Calculated properties

According to HSE06 on r2SCAN geometries, an O atom (bonded to 1 In and 2 Ga; 2.53 Å from the defect) at an O vacancy (charge +2; the missing O was bonded to 2 Ga and 1 Zn; nearest metals Ga at 1.6 Å, Ga at 2.4 Å, Zn at 2.7 Å, Ga at 3.0 Å and Ga at 3.5 Å) in non-crystalline In–Ga–Zn oxide with [In]:[Ga]:[Zn] = 1:4:1 (remark: such values missed their lab check; a learned potential made the glass; includes a lasting rearrangement of the glass) has a ¹⁷O quadrupole coupling constant (C_Q) of 4.22 MHz.
According to LAK on r2SCAN geometries, an O atom (bonded to 4 In; 3.71 Å from the defect) at an O vacancy with one H 2.3 Å away (charge -1; as H on metal; the missing O was bonded to 3 In; the metals nearest to the vacant site are In at 1.3 Å, In at 2.0 Å, In at 2.5 Å, In at 3.7 Å and In at 3.8 Å) in amorphous indium gallium oxide with an atomic In:Ga ratio of 3:1 (remark: such values missed their lab check; a learned potential made the glass; the structure isn't a minimum in HSE06; it may ionize in a larger cell; metals trap two of the electrons, and in HSE06 such forms are almost never as stable as charge +1) has a ¹⁷O quadrupole coupling constant (C_Q) of 2.96 MHz.
At the r²SCAN level, an O atom (bonded to 3 In and 1 Zn; 2.94 Å from the defect) at interstitial H (charge -1; as H on metal; nearest metals In at 1.8 Å, In at 2.1 Å, Ga at 2.7 Å, Ga at 2.8 Å and In at 3.2 Å) in non-crystalline In–Ga–Zn oxide with [In]:[Ga]:[Zn] = 2:3:1 (remark: such values missed their lab check; a learned potential made the glass; the structure isn't a minimum in HSE06; usually not the lowest form at this charge; includes a lasting rearrangement of the glass) shows a ¹⁷O quadrupole coupling constant (C_Q) of -2.82 MHz and a η (EFG) of 0.07.
At the HSE06 on r2SCAN geometries level, an O atom (bonded to 2 In and 2 Ga; 3.24 Å from the defect) at an O vacancy (charge 0; the missing O was bonded to 1 In, 1 Ga and 1 Zn; nearest metals Ga at 1.6 Å, Zn at 1.6 Å, In at 1.9 Å, Ga at 3.5 Å and Ga at 3.6 Å) in amorphous InGaZnO4 generated with a cooling rate of 3 K/ps (remark: such values missed their lab check; a learned potential made the glass) shows a ¹⁷O quadrupole coupling constant (C_Q) of -2.15 MHz.
At the HSE06 on r2SCAN geometries level, an O atom (bonded to 4 Ga; 2.93 Å from the defect) at interstitial H (charge -1; as a hydroxyl; nearest metals Ga at 2.4 Å, Ga at 2.6 Å, Ga at 2.8 Å, Ga at 2.8 Å and Ga at 2.9 Å) in glassy Ga2O3 (remark: such values missed their lab check; a learned potential made the glass; metals trap two of the electrons; the sign means little, as η is near 1) shows a ¹⁷O quadrupole coupling constant (C_Q) of 2.05 MHz.
At the LAK on r2SCAN geometries level, an O atom (bonded to 1 Ga and 2 Zn; 3.00 Å from the defect) at an O vacancy holding two H (charge 0; as two H on metals; the missing O was bonded to 2 Ga and 1 Zn; nearest metals Ga at 1.8 Å, Zn at 2.0 Å, Zn at 3.0 Å, Zn at 3.1 Å and Ga at 3.2 Å) in amorphous gallium zinc oxide with an atomic Ga:Zn ratio of 1:1 (remark: such values missed their lab check; a learned potential made the glass; includes a lasting rearrangement of the glass) shows a ¹⁷O quadrupole coupling constant (C_Q) of 5.17 MHz.
According to LAK on r2SCAN geometries, an O atom (bonded to 3 In and 1 Zn; 3.19 Å from the defect) at an O vacancy with one H 2.2 Å away (charge -1; as H on metal; the missing O was bonded to 2 Ga and 1 Zn; the metals nearest to the vacant site are Ga at 1.6 Å, Zn at 1.7 Å, Ga at 2.7 Å, Zn at 3.1 Å and Zn at 3.2 Å) in non-crystalline In–Ga–Zn oxide with [In]:[Ga]:[Zn] = 1:1:2 (remark: such values missed their lab check; a learned potential made the glass; metals trap two of the electrons, and in HSE06 such forms are almost never as stable as charge +1; includes a lasting rearrangement of the glass) has a ¹⁷O quadrupole coupling constant (C_Q) of 1.73 MHz.
At the r2SCAN with semicore states level, an O atom (bonded to 2 In and 1 Ga at 1.92 to 2.14 Å) in amorphous In-Ga-Zn oxide (In:Ga:Zn = 3:2:1) (defect-free, quenched sample 4) (remark: such values missed their lab check; a learned potential made the glass) shows a ¹⁷O quadrupole coupling constant (C_Q) of 4.31 MHz.
According to r²SCAN, an O atom (bonded to 1 In and 2 Ga; 3.43 Å from the defect) at an O vacancy (charge +2; the missing O was bonded to 2 In and 1 Ga; nearest metals Ga at 2.0 Å, In at 2.4 Å, In at 2.4 Å, Zn at 3.1 Å and Ga at 3.3 Å) in non-crystalline In–Ga–Zn oxide with [In]:[Ga]:[Zn] = 2:1:2 (remark: such values missed their lab check; a learned potential made the glass) has a ¹⁷O quadrupole coupling constant (C_Q) of 5.13 MHz and a η (EFG) of 0.27.
According to LAK on r2SCAN geometries, an O atom (bonded to 3 In; 3.82 Å from the defect) at an O vacancy (charge +2; the missing O was bonded to 3 In and 1 Ga; nearest metals In at 2.4 Å, In at 2.4 Å, Ga at 2.5 Å, In at 2.6 Å and Ga at 3.1 Å) in amorphous indium gallium oxide with an atomic In:Ga ratio of 1:1 (remark: such values missed their lab check; a learned potential made the glass; includes a lasting rearrangement of the glass) has a ¹⁷O quadrupole coupling constant (C_Q) of 2.88 MHz.
According to r2SCAN with semicore states, an O atom (bonded to 2 In and 2 Zn at 1.99 to 2.26 Å) in amorphous In-Zn oxide (In:Zn = 2:1) (defect-free, quenched sample 3) (remark: such values missed their lab check; a learned potential made the glass) has a ¹⁷O quadrupole coupling constant (C_Q) of 1.37 MHz.
According to r2SCAN with semicore states, an O atom (bonded to 3 Ga at 1.85 to 2.02 Å) in amorphous In-Ga oxide (In:Ga = 1:2) (defect-free, quenched sample 7) (remark: such values missed their lab check; a learned potential made the glass) has a ¹⁷O quadrupole coupling constant (C_Q) of 6.21 MHz.
According to LAK on r2SCAN geometries, an O atom (bonded to 3 Ga; 2.23 Å from the defect) at an O vacancy holding one H (charge -1; as H on metal; the missing O was bonded to 1 In and 2 Ga; nearest metals Ga at 1.6 Å, In at 1.7 Å, Ga at 2.2 Å, Ga at 3.3 Å and In at 3.4 Å) in amorphous indium gallium oxide with an atomic In:Ga ratio of 1:5 (remark: such values missed their lab check; a learned potential made the glass; metals trap two of the electrons, and in HSE06 such forms are almost never as stable as charge +1; includes a lasting rearrangement of the glass) has a ¹⁷O quadrupole coupling constant (C_Q) of 4.44 MHz.
At the LAK on r2SCAN geometries level, an O atom (bonded to 1 In and 2 Ga; 3.01 Å from the defect) at an O vacancy holding one H (charge +1; as H on metal; the missing O was bonded to 1 In, 1 Ga and 1 Zn; nearest metals Zn at 2.0 Å, Ga at 2.0 Å, In at 2.9 Å, Ga at 3.1 Å and Ga at 3.2 Å) in non-crystalline In–Ga–Zn oxide with [In]:[Ga]:[Zn] = 1:2:1 (remark: such values missed their lab check; a learned potential made the glass) shows a ¹⁷O quadrupole coupling constant (C_Q) of 5.52 MHz.
At the LAK on r2SCAN geometries level, an O atom (bonded to 3 In and 1 Ga; 3.66 Å from the defect) at an O vacancy (charge +2; the missing O was bonded to 4 In; nearest metals In at 2.2 Å, In at 2.4 Å, In at 2.6 Å, In at 2.7 Å and In at 3.5 Å) in amorphous In-Ga oxide (In:Ga = 2:1) (remark: such values missed their lab check; a learned potential made the glass) shows a ¹⁷O quadrupole coupling constant (C_Q) of 1.75 MHz.
At the HSE06 on r2SCAN geometries level, an O atom (bonded to 3 In; 2.97 Å from the defect) at an O vacancy (charge 0; the missing O was bonded to 3 In; nearest metals In at 1.7 Å, In at 1.8 Å, In at 2.1 Å, In at 3.5 Å and In at 3.8 Å) in amorphous In-Zn oxide (In:Zn = 5:1) (remark: such values missed their lab check; a learned potential made the glass; it may ionize in a larger cell) shows a ¹⁷O quadrupole coupling constant (C_Q) of 5.73 MHz.
At the r2SCAN with semicore states level, an O atom (bonded to 1 In, 1 Ga and 2 Zn at 1.87 to 2.28 Å) in non-crystalline In–Ga–Zn oxide with [In]:[Ga]:[Zn] = 1:1:4 (no defects, quench #6) (remark: such values missed their lab check; a learned potential made the glass) shows a ¹⁷O quadrupole coupling constant (C_Q) of 1.51 MHz.
According to LAK on r2SCAN geometries, an O atom (bonded to 1 Ga and 2 Zn; 2.93 Å from the defect) at interstitial H (charge -1; as a hydroxyl; nearest metals Ga at 2.3 Å, Zn at 2.4 Å, Zn at 2.6 Å, Zn at 2.7 Å and Zn at 3.0 Å) in amorphous gallium zinc oxide with an atomic Ga:Zn ratio of 1:2 (remark: such values missed their lab check; a learned potential made the glass; metals trap two of the electrons, and in HSE06 such forms are almost never as stable as charge +1; includes a lasting rearrangement of the glass) has a ¹⁷O quadrupole coupling constant (C_Q) of -3.95 MHz.
According to HSE06 on r2SCAN geometries, an O atom (bonded to 3 In and 1 Zn; 2.69 Å from the defect) at an O vacancy (charge 0; the missing O was bonded to 2 In and 2 Zn; nearest metals In at 1.7 Å, In at 2.0 Å, Zn at 2.1 Å, Zn at 2.5 Å and In at 3.6 Å) in amorphous indium zinc oxide with an atomic In:Zn ratio of 1:1 (remark: such values missed their lab check; a learned potential made the glass) has a ¹⁷O quadrupole coupling constant (C_Q) of -1.72 MHz.
At the r²SCAN level, an O atom (bonded to 2 In and 2 Zn; 2.82 Å from the defect) at interstitial H (charge -1; as H on metal; nearest metals Zn at 1.6 Å, In at 1.8 Å, Zn at 2.3 Å, Zn at 3.3 Å and In at 3.4 Å) in amorphous indium zinc oxide with an atomic In:Zn ratio of 1:2 (remark: such values missed their lab check; a learned potential made the glass; usually not the lowest form at this charge) shows a ¹⁷O quadrupole coupling constant (C_Q) of 1.87 MHz and a η (EFG) of 0.41.
According to HSE06 on r2SCAN geometries, an O atom (bonded to 2 Ga and 1 Zn; 3.46 Å from the defect) at an O vacancy with one H 3.4 Å away (charge +1; as H on metal; the missing O was bonded to 2 Ga and 1 Zn; the metals nearest to the vacant site are Ga at 1.7 Å, Ga at 2.0 Å, Zn at 2.1 Å, Ga at 3.3 Å and Zn at 3.4 Å) in amorphous gallium zinc oxide with an atomic Ga:Zn ratio of 2:1 (remark: such values missed their lab check; a learned potential made the glass) has a ¹⁷O quadrupole coupling constant (C_Q) of 5.70 MHz.
According to LAK on r2SCAN geometries, an O atom (bonded to 4 Zn; 3.31 Å from the defect) at interstitial H (charge +1; as a hydroxyl; nearest metals Zn at 2.3 Å, Zn at 2.5 Å, In at 2.6 Å, In at 2.9 Å and Zn at 2.9 Å) in amorphous indium zinc oxide with an atomic In:Zn ratio of 1:3 (remark: such values missed their lab check; a learned potential made the glass; includes a lasting rearrangement of the glass) has a ¹⁷O quadrupole coupling constant (C_Q) of -2.78 MHz.
According to HSE06 on r2SCAN geometries, an O atom (bonded to 2 Ga and 1 Zn; 3.99 Å from the defect) at an O vacancy (charge +2; the missing O was bonded to 3 Ga and 1 Zn; nearest metals Ga at 1.9 Å, Ga at 2.3 Å, Zn at 2.5 Å, Ga at 2.8 Å and Ga at 3.0 Å) in amorphous gallium zinc oxide with an atomic Ga:Zn ratio of 5:1 (remark: such values missed their lab check; a learned potential made the glass; includes a lasting rearrangement of the glass) has a ¹⁷O quadrupole coupling constant (C_Q) of 6.39 MHz.
At the HSE06 on r2SCAN geometries level, an O atom (bonded to 1 In, 1 Ga and 1 Zn; 2.57 Å from the defect) at an O vacancy holding one H (charge -1; as H on metal; the missing O was bonded to 2 In and 1 Ga; nearest metals In at 1.9 Å, Ga at 1.9 Å, In at 2.4 Å, Zn at 2.6 Å and Zn at 3.3 Å) in amorphous In-Ga-Zn oxide (In:Ga:Zn = 2:1:3) (remark: such values missed their lab check; a learned potential made the glass; it may ionize in a larger cell; metals trap two of the electrons, and in HSE06 such forms are almost never as stable as charge +1) shows a ¹⁷O quadrupole coupling constant (C_Q) of 4.46 MHz.
At the HSE06 on r2SCAN geometries level, an O atom (bonded to 2 In and 2 Zn; 3.12 Å from the defect) at an O vacancy (charge 0; the missing O was bonded to 1 In and 3 Zn; nearest metals In at 2.1 Å, Zn at 2.2 Å, Zn at 2.5 Å, Zn at 2.7 Å and Zn at 3.1 Å) in amorphous indium zinc oxide with an atomic In:Zn ratio of 1:5 (remark: such values missed their lab check; a learned potential made the glass; it may ionize in a larger cell) shows a ¹⁷O quadrupole coupling constant (C_Q) of 2.91 MHz.